formula  space group  system  theory  remark  result  observed
monoclinic NiCuSe2S2  P2/m, No. 10  under +4.5% shear between [010] and [100]  PBEsol  -  density of states within about 0.2 eV of the Fermi energy 0.548 states/eV per atom; energy difference ΔE with respect to the unstrained lattice 1.690 meV per atom; τ 0.671 GPa  -
orthorhombic TaNbAsP  Imm2, No. 44  +1.6% [010] uniaxial strain, lateral dimensions fixed  r2SCAN  -  density of states within about 0.2 eV of the Fermi energy 0.137 states/eV per atom; energy difference ΔE with respect to the unstrained lattice 4.103 meV per atom; σ_uniaxial (tensile > 0) 5.037 GPa  -
cubic MnNi3  Pm-3m, No. 221  lattice parameters set to MnPt3 values  RPBE  -  density of states within about 0.2 eV of the Fermi energy 0.939 states/eV per atom; Fermi velocity averaged over the Fermi surface 2.949 10⁵ m/s; spin polarization ratio near the Fermi energy -51.09 %; maximum local spin moment 3.628 μ_B  unstrained MnNi3 (Cu3Au type, ordered, Pm-3m): ordered moment = 3.18 μB (for Mn, 298 K, neutron diffraction)
Ag2HN  R3m  -  PBEsol  -  density of states within about 0.2 eV of the Fermi energy 0.198 states/eV per atom; Fermi velocity averaged over the Fermi surface 2.051 10⁵ m/s  -
tetragonal Pb2CoN2  I4/mmm, No. 139  -  TPSS  not the ground state  density of states within about 0.2 eV of the Fermi energy 0.540 states/eV per atom; spin polarization ratio near the Fermi energy -24.00 %; maximum local spin moment 1.802 μ_B  -
monoclinic PtVGeSi  Pm, No. 6  -  PBE  -  density of states within about 0.2 eV of the Fermi energy 0.637 states/eV per atom  -
trigonal HfTiTe4  P-3m1, No. 164  under uniaxial strain of -1.5% in the [11-20] direction  r2SCAN+SOC  -  density of states within about 0.2 eV of the Fermi energy 0.354 states/eV per atom  -
orthorhombic FeMn3  Pmmm, No. 47  -  LDA  doubtful  density of states within about 0.2 eV of the Fermi energy 1.536 states/eV per atom; Fermi velocity averaged over the Fermi surface 2.742 10⁵ m/s  -
trigonal TiNb2CN2  P3m1, No. 156  -  AM05  -  density of states within about 0.2 eV of the Fermi energy 0.456 states/eV per atom  -
hexagonal W2Mo3N5  P-6m2, No. 187  +0.8% equibiaxial strain in (0001)  PBEsol  doubtful  density of states within about 0.2 eV of the Fermi energy 0.577 states/eV per atom; energy difference ΔE with respect to the unstrained lattice 2.571 meV per atom  -
orthorhombic WZrSi2  Pmc21, No. 26  -  LAK  -  density of states within about 0.2 eV of the Fermi energy 0.498 states/eV per atom  -
orthorhombic MoNBr  Cmmm, No. 65  at 6 GPa  LDA  -  density of states within about 0.2 eV of the Fermi energy 0.723 states/eV per atom  -
hexagonal Co2OS  P-6m2, No. 187  at 10 GPa  rSCAN  doubtful  density of states within about 0.2 eV of the Fermi energy 0.420 states/eV per atom  -
orthorhombic VHf2NbC4  Pmmm, No. 47  (001) biaxial strain, ε_∥ = -3%, ε_⊥ = 0  PBEsol  -  density of states within about 0.2 eV of the Fermi energy 0.350 states/eV per atom; energy difference ΔE with respect to the unstrained lattice 47.95 meV per atom; average in-plane stress (tensile positive) -23.81 GPa  -
trigonal Cu2CdSnO4  P-3m1, No. 164  +1.6% equibiaxial strain in (11-20)  LDA  doubtful: the average over energy may be far from the value at the Fermi level itself, and can even change the other way  density of states within about 0.2 eV of the Fermi energy 0.547 states/eV per atom  -
monoclinic Al3NPSb  Cm, No. 8  -  LDA  -  density of states within about 0.2 eV of the Fermi energy 0.174 states/eV per atom  -
orthorhombic Pd5AuSn2  Amm2, No. 38  at 12 GPa  optB88-vdW  -  density of states within about 0.2 eV of the Fermi energy 0.376 states/eV per atom  -
Ni2AgCuAl2  Amm2  -  PBEsol  -  density of states within about 0.2 eV of the Fermi energy 0.373 states/eV per atom  -
Li4CaCdGe2  R-3m  -1% biaxial strain in the (0001) plane  PBE  -  density of states within about 0.2 eV of the Fermi energy 0.240 states/eV per atom; energy difference ΔE with respect to the unstrained lattice 0.933 meV per atom; average in-plane stress (tensile positive) -0.755 GPa  -
orthorhombic HfTi2VSi4  Pmm2, No. 25  -  TPSS  -  density of states within about 0.2 eV of the Fermi energy 0.535 states/eV per atom  -
tetragonal CoNiIn2  P4/mmm, No. 123  -  PBE  -  density of states within about 0.2 eV of the Fermi energy 0.535 states/eV per atom; Fermi velocity averaged over the Fermi surface 4.818 10⁵ m/s; spin polarization ratio near the Fermi energy -5.37 %; maximum local spin moment 0.599 μ_B  -
FeCoPdNi  Pmmm  +1.5% uniaxial strain along [010]  PBE  -  density of states within about 0.2 eV of the Fermi energy 0.733 states/eV per atom; spin polarization ratio near the Fermi energy -60.70 %; maximum local spin moment 2.926 μ_B; energy difference ΔE with respect to the unstrained lattice 1.046 meV per atom; σ_uniaxial (tensile > 0) 1.914 GPa  -
cubic Zn3Bi2  Pn-3m, No. 224  at 3 GPa  PBEsol  doubtful  density of states within about 0.2 eV of the Fermi energy 0.250 states/eV per atom  -
trigonal RhCo  P3m1, No. 156  -1.2% equibiaxial strain in (0001)  rSCAN  -  density of states within about 0.2 eV of the Fermi energy 1.171 states/eV per atom; Fermi velocity averaged over the Fermi surface 3.193 10⁵ m/s; spin polarization ratio near the Fermi energy -16.98 %; maximum local spin moment 1.973 μ_B  -